Calculated properties

* Sc$_{6}$SiS$_{5}$ (space group C2/m), (10$\bar{1}$) surface plane, top layer Sc$_{6}$SiS$_{5}$, then Sc$_{6}$SiS$_{5}$: DFT-r2SCAN surface energy 0.7 J/m2
* Te$_{2}$O$_{3}$F$_{2}$ (space group P$\bar{1}$), F$_\text{i}$ defect: DFT-HSE06 transition level above valence band (+1/-1) 2.11 eV, transition level below conduction band (+1/-1) 2.54 eV
* Y$_{3}$Au$_{3}$Bi$_{4}$ (space group I$\bar{4}$3d), Y$_\text{Au}$ defect: r²SCAN+rVV10 with HSE06 band edges zero phonon line (electron capture at charge +2) 0.39 eV, relaxation energy (electron capture at charge +2) 0.10 eV, mean phonon energy (electron capture at charge +2) 11 meV, lower bound on the Huang Rhys factor (electron capture at charge +2) 9.2, classical barrier to nonradiative capture (electron capture at charge +2) 0.21 eV, emission peak if radiative (electron capture at charge +2) 0.29 eV
* HZO (HfZrO$_{4}$) (space group Pc), V$_\text{O}$–H$_\text{i}$ pair, long-range-ordered alloy: DFT-HSE06 (remark: shallow levels aren't counted) highest stable charge 3 e, lowest stable charge -3 e
* Cu$_{2}$Al$_{2}$Te$_{3}$S (space group C2), (001) surface plane, top layer Te, then Al, from the bulk band edges: r²SCAN+rVV10 ionization energy 5.2 eV
* K$_{2}$AgSb (space group Cmcm), Ni$_\text{Ag}$ defect: r²SCAN+rVV10 with HSE06 band edges transition level above valence band (+1/0) 0.34 eV, transition level below conduction band (+1/0) 1.35 eV, transition level above valence band (0/-1) 1.50 eV, transition level below conduction band (0/-1) 0.20 eV
* SmMnSi2 (space group Cmcm), (010) surface, ending in Si over Sm: DFT-r2SCAN (remark: 4f moments left out) moment within spheres of topmost atoms (Mn) 3.31 μB
* BaTbAgTe$_{3}$ (space group Cmcm), silver vacancy hopping, ion charge: 1, path: the easiest: r²SCAN+rVV10 on a learned potential's paths migration barrier 1.35 eV